Simulation summary

With r2SCAN with half a core hole, we obtain for an O atom (neighbours Zn at 1.92 Å (which has 4 O), In at 2.04 Å (6 O), In at 2.06 Å (6 O)) in amorphous In-Ga-Zn oxide (In:Ga:Zn = 5:1:3) (defect-free, quenched sample 4, 1 eV broadening, energy scale calibrated to ZnO's measured peak) (remark: not checked against measurements; a learned potential made the glass) a peak absorption cross section at the oxygen K edge (1st peak out of 4) of 0.88 Mb, a X-ray absorption cross-section σ at the 2nd of 4 O K-edge peaks of 0.88 Mb, an O K-edge XANES peak cross-section (peak 3 of 4) of 0.77 Mb and an O K-edge absorption cross section at the 4th of 4 peaks of 0.42 Mb.

Calculations on an In atom (bonded to 5 O; 3.08 Å from the defect) at interstitial H (charge -1; as H on metal; nearest metals In at 1.9 Å, In at 2.0 Å, Ga at 2.6 Å, Ga at 3.1 Å and In at 3.1 Å) in amorphous In-Ga-Zn-O (In:Ga:Zn = 2:2:1) with LAK on r2SCAN geometries (remark: such values missed their lab check, which had only other elements; a learned potential made the glass; usually not the lowest form at this charge) yield a ¹¹⁵In nuclear quadrupole coupling constant (C_Q) of 286 MHz.

Calculations on a surface Si atom (bonded to O and 2 C, and to O of the adsorbate; 1.2 Å below the adsorbate-free surface's top heavy atom) beside reacted butanal (turned into C5H11O (with CH3 from the slab, on Si)) on TMS-functionalized α-cristobalite SiO2(101) with 2.4 O-TMS and 2.4 OH per nm² (coverage 0.61 per nm²) with r2SCAN ΔSCF on r2SCAN+rVV10 geometries (remark: its lab check passed, but had no case like this; one of several forms of this termination; other products may be lower) yield a Si 2p3/2 binding energy (referenced to the vacuum level of the adsorbate-free surface, calibrated to one measured line) of 106.25 eV, a silicon 2p3/2 core-electron binding energy shift (ΔCEBE) from the same level in the substrate of -1.60 eV, an initial-state Si 2p3/2 chemical shift referenced to the substrate signal of -1.40 eV and a screening component of the substrate-referenced silicon 2p3/2 binding-energy shift of -0.20 eV.

With RPBE//rev-vdW-DF2, we obtain for the reaction Al(CH3CH(CH2)CH3)2(CH3)* → Al(CH3CH(CH2)CH3)2* + CH3* on Al-terminated Al3Ti(110) (remark: no saddle, as the path falls straight to the products; further bonds break past the saddle; the reactant is unbound in this method, so this means little) a barrier along the proposed path, relative to the adsorbed reactant of 0.02 eV.

Calculations on the reaction [C5H7O2]* + Hf(NMe2)4 → NMe2* + [C5H7O2]Hf(NMe2)3* (Hf(NMe2)4 = tetrakis(dimethylamido)hafnium) at a full inhibitor layer of acetylacetone (enol) (bound by Hacac + OH* → C5H7O2* + H2O; 3.3 per nm²) on amorphous HfO2 film surface with an areal OH density of 6.7/nm² (1.19 nm² cell, gas at 10 Pa) with transition-state theory on optB88-vdW//r2SCAN+rVV10 (remark: not checked against measurements; a product has no bond to the surface, and might desorb; from a constrained structure, not a true saddle; one patch of a glass that a learned potential made; with estimated vibrations) yield a decadic logarithm of the reverse reaction rate constant, k in s⁻¹, at 250 °C of -3.7.

Calculations on the band of the As-H stretch of AsH2 bonded to Si (2 modes per cell) at the reacting site after the step AsH3(g) → AsH2* + H* (at the two atoms of one dimer (bare Si and bare Si)) on bare Si(001) slab with the (2×1) reconstruction (2.4 nm² cell) with DFT-PBEsol (remark: not checked against measurements; the product may have lower forms; rough, from few k-points) yield an IR intensity per cell summed over both in-plane directions of 61 km/mol.

With HSE06 (partly with r2SCAN force constants) + T-matrix and Boltzmann transport, we obtain for Hf incorporated on the Ga sublattice in β-Ga2O3 (octahedral Ga site, charge +1, no free-carrier scattering, 1e20 defects/cm³) (remark: the same calculation in r2SCAN missed its lab check on dopants that give free carriers; the defect's scattering is probably a little low; the longest shear waves are probably too slow) a mode-averaged phonon-defect scattering rate at ν = 1 THz of 0.35 ns⁻¹.

Calculations on gaseous AlMe3(NHMe2) (name: (dimethylamine)trimethylaluminium) with ωB97M-V without VV10//ωB97X-D3(BJ) yield a magnitude of the dipole moment of 4.86 D.